Calculated properties

When Ta3HfC4 (P4/mmm) is calculated with PBE, the near-Fermi-level density of states (DOS, window half-width ≈ 0.2 eV) is 0.314 states/eV per atom. We ran r2SCAN on strontium nickel germanide (SrNi2Ge2) (I4/mmm, tetragonal) and found that its near-Fermi-level density of states (DOS, window half-width ≈ 0.2 eV) is 0.580 states/eV per atom.